Simulation summary

formula & symmetry & case & theory & remark & result \\
\hline
cubic InP & F-43m & C-on-In substitution, charge state -1, off-center C, free-carrier scattering neglected & HSE06 (partly with r2SCAN force constants) + T-matrix and Boltzmann transport & the same calculation in r2SCAN missed its lab check on dopants that give free carriers; the defect's scattering is probably a little low; rough, as its electronic state depends on the k-points & defect density required to reduce the lattice thermal conductivity by 10% at 300 K 1.7e+18 per cm³; defect density required to reduce the lattice thermal conductivity by 50% at 300 K 2.5e+19 per cm³ \\
4H-SiC & - & Cd-on-Si substitution, 4H structure, defect on Si_h with net charge +1 and 3 unpaired electrons, carrier scattering not included, mean over crystal directions & HSE06 (partly with r2SCAN force constants) + T-matrix and Boltzmann transport & the same calculation in r2SCAN missed its lab check on dopants that give free carriers; the defect's scattering is probably a little low; leaves out scattering by the defect's spin or reorientation; from a small supercell, whose images affect the defect strongly & defect density required to reduce the lattice thermal conductivity by 10% at 300 K 1.3e+18 per cm³; defect density required to reduce the lattice thermal conductivity by 50% at 300 K 3.8e+19 per cm³ \\
rock salt MgO & - & interstitial Na atom, q = +1, without phonon-carrier scattering & PBEsol (partly with r2SCAN force constants) + T-matrix and Boltzmann transport & the same calculation in r2SCAN missed its lab check on dopants that give free carriers; the defect's scattering is probably a little low; may not be converged in the phonon mesh & defect density required to reduce the lattice thermal conductivity by 10% at 300 K 1.2e+19 per cm³; defect density required to reduce the lattice thermal conductivity by 50% at 300 K 2.1e+20 per cm³ \\
GaInZnO₄ & R3m & Ir-on-In substitution, charge-neutral defect, ordered configuration, averaged over crystal directions & r2SCAN + T-matrix and Boltzmann transport & this method missed its lab check; the real, disordered material conducts heat much less well & defect density required to reduce the lattice thermal conductivity by 10% at 300 K 2.2e+20 per cm³ \\
diamond (C) & - & interstitial Na atom, q = -1, without phonon-carrier scattering & r2SCAN + T-matrix and Boltzmann transport & this method missed its lab check on dopants that give free carriers & defect density required to reduce the lattice thermal conductivity by 10% at 300 K 1e+18 per cm³; defect density required to reduce the lattice thermal conductivity by 50% at 300 K 1.3e+19 per cm³ \\
rutile GeO₂ & P4₂/mnm & interstitial H atom, charge state +1, free-carrier scattering neglected, directionally averaged & HSE06 (partly with r2SCAN force constants) + T-matrix and Boltzmann transport & the same calculation in r2SCAN missed its lab check on dopants that give free carriers; the defect's scattering is probably a little low & defect density required to reduce the lattice thermal conductivity by 10% at 300 K 1.4e+20 per cm³ \\
AlSb & F-43m & Si on Al's site, charge -1, Si relaxed off the site, like an interstitial beside a vacancy, no free-carrier scattering & PBEsol (partly with r2SCAN force constants) + T-matrix and Boltzmann transport & the same calculation in r2SCAN missed its lab check on dopants that give free carriers; the defect's scattering is probably a little low; from a small supercell, whose images affect the defect strongly & defect density required to reduce the lattice thermal conductivity by 10% at 300 K 2e+18 per cm³; defect density required to reduce the lattice thermal conductivity by 50% at 300 K 3.4e+19 per cm³ \\
zinc-blende ZnSe & F-43m & Ge on Zn's site, neutral & r2SCAN + T-matrix and Boltzmann transport & this method missed its lab check & defect density required to reduce the lattice thermal conductivity by 10% at 300 K 5e+18 per cm³; defect density required to reduce the lattice thermal conductivity by 50% at 300 K 1.5e+20 per cm³ \\
wurtzite GaN & P63mc & interstitial P, neutral, 1 unpaired electron, averaged over directions & r2SCAN + T-matrix and Boltzmann transport & this method missed its lab check; leaves out scattering by the defect's spin or reorientation & defect density required to reduce the lattice thermal conductivity by 10% at 300 K 4.4e+18 per cm³; defect density required to reduce the lattice thermal conductivity by 50% at 300 K 6.1e+19 per cm³ \\
wurtzite BeO & P63mc & Ga on Be's site, charge -1, no free-carrier scattering, averaged over directions & HSE06 (partly with r2SCAN force constants) + T-matrix and Boltzmann transport & the same calculation in r2SCAN missed its lab check on dopants that give free carriers; the defect's scattering is probably a little low & defect density required to reduce the lattice thermal conductivity by 10% at 300 K 3.3e+18 per cm³; defect density required to reduce the lattice thermal conductivity by 50% at 300 K 3.8e+19 per cm³ \\